DFT results

Calculations on the (112) CuN₂P surface (space group I4̄2d, tetragonal) with r²SCAN+rVV10 (remark: may be polar) yield a surface energy of 1.89 J/m². Calculations on the (211) surface of VPt8 (space group I4/mmm) with DFT (r2SCAN) yield a work function of 5.08 eV.